Computed values

CaMg2Pd9 (space group P4/mmm) by r2SCAN -> quadrupole coupling size (Mg) 0.346 MHz, highest NQR line (Mg) 0.104 MHz
PaBr3Cl (space group Cmcm) by r2SCAN+rVV10 -> magnetic moment 0.00 μB per atom
Sr4Ir2Zn3 (space group C2/m) by r2SCAN -> interband ε2 (0.5 eV) 59, interband ε2 (0.75 eV) 44, interband ε2 (1 eV) 28, interband ε2 (1.25 eV) 19, interband ε2 (1.5 eV) 16, interband ε2 (2 eV) 11
CaLaNiPd (space group Amm2) by r2SCAN -> unscreened plasma energy of free electrons 3.76 eV, least unscreened plasma energy over polarisations 3.34 eV, lowest plasmon 10.23 eV, sunlight absorbed by an opaque piece 45 %, daylight through a 10 nm film 27 %, width of hyperbolic range 0.00 eV
Y6C2Se3S (space group C2/m) by r2SCAN -> mean Bader charge (Y) 1.79 e, mean Bader charge (C) -2.38 e, mean Bader charge (Se) -1.47 e, mean Bader charge (S) -1.60 e
Na2CrCl6 (space group P21/c) by r2SCAN+U -> volume 23.1 Å³ per atom
AuSb (space group Cmcm) by r2SCAN+rVV10 -> formation energy 0.02 eV per atom
C12H14CuF3O2 (space group P-1) by r2SCAN+rVV10 -> mean Bader basin volume (Cu) 14.2 Å³, mean Bader basin volume (H) 6.7 Å³, mean Bader basin volume (C) 9.8 Å³, mean Bader basin volume (O) 15.3 Å³, mean Bader basin volume (F) 14.3 Å³
La2PtIn (space group Cmcm) by r2SCAN -> electrons per atom (filled shells, In 5s) 1.3, band centre from the Fermi level (filled shells, In 5s) -5.31 eV, electrons per atom (filled shells, In 5p) 2.0, band centre from the Fermi level (filled shells, In 5p) -1.56 eV
CaNi2H6 (space group P6/mmm) by r2SCAN -> permittivity at 633 nm (ε1) -0.10, permittivity at 633 nm (ε2) 4.6
Ca2IrPd3Si4 (space group P-4m2) by r2SCAN -> bulk modulus 124 GPa
Ca2Fe2P2N (space group C2/m) by r2SCAN -> elastic constant (C11) 166 GPa, elastic constant (C12) 36.2 GPa, elastic constant (C13) 36.4 GPa, elastic constant (C22) 158 GPa, elastic constant (C23) 51.9 GPa, elastic constant (C33) 118 GPa
CaHfZn17 (space group R3m) by r2SCAN -> field gradient Vzz (Ca) 0.25 ×10²¹ V/m², field gradient's asymmetry (Ca) 0.00, quadrupole coupling size (Ca) 0.250 MHz, highest NQR line (Ca) 0.053 MHz, field gradient Vzz (Hf) -0.08 ×10²¹ V/m², field gradient's asymmetry (Hf) 0.00
Y6PtZn5 (space group Cmmm) by r2SCAN -> absorption of a small sphere in water (400 to 700 nm) 18 μm²/μm³, absorption of a small sphere in water (700 to 1350 nm) 7.2 μm²/μm³
MoPd4 (space group I4/m) by r2SCAN -> elastic constant (C16) -30.8 GPa
MnRhTeO6 (space group P-31c) by r2SCAN+U -> magnetic moment 0.44 μB per atom